DFT results

* adsorbed cyclo-C(CH₂CH₃)CH₂CHCHCHCH on the (321) surface of molybdenum: optB88-vdW//rev-vdW-DF2 (remark: the same calculation in rev-vdW-DF2 missed its lab check) energy of formation from CH₄(g) and H₂(g) 5.00 eV